We ran HSE06 on substitutional C on the Si site near the SiO2/4H-SiC(1-100) interface (4-fold C-coordinated site in 4H-SiC, 2.1 Å away from interface 2) (remark: one site in one model; shallow levels aren't counted) and found that its stable charge across the gap of 4H-SiC is 0.00 e.